Simulation summary

4H-SiC in P63mc, B on Si's site next to Mg on Si's site, 4H polytype, charge -2, C1 symmetry | DFT-r2SCAN | d_min(B–C) at the defect: 1.664 Å | total spin moment m_spin: 1 Bohr magnetons